Computed values

LaMg9Rh2 (space group I41/amd) | DFT (r2SCAN) | average Bader volume per La atom: 29.5 Å³ | average Bader volume per Mg atom: 11.6 Å³ | average Bader volume per Rh atom: 59.4 Å³
C₁₄H₁₀N₂NiO₄S₄ (space group P1̄) | r2SCAN+rVV10 | average Bader volume per N atom: 12.8 Å³ | average Bader volume per H atom: 4.7 Å³ | average Bader volume per Ni atom: 13.0 Å³ | average Bader volume per C atom: 9.1 Å³ | average Bader volume per O atom: 17.1 Å³ | average Bader volume per S atom: 25.5 Å³
LiSc₂Br₆ (space group C2/c) | r2SCAN+rVV10 | average Bader volume per Li atom: 3.9 Å³ | average Bader volume per Sc atom: 11.3 Å³ | average Bader volume per Br atom: 36.0 Å³
ScRhPtIn (space group I4̄m2) | DFT (r2SCAN) | average Bader volume per Sc atom: 9.8 Å³ | average Bader volume per Rh atom: 19.4 Å³ | average Bader volume per Pt atom: 22.3 Å³ | average Bader volume per In atom: 15.7 Å³